Computed values

LiAgAl₂Sn₂Se₈ (space group Imm2) by PET-OMat-S (machine-learned potential) => V/N 24 Å³/atom
La₃Ni₂N₆ (space group I4/mmm), at p = 1.5 GPa by r²SCAN => V/N 13 Å³/atom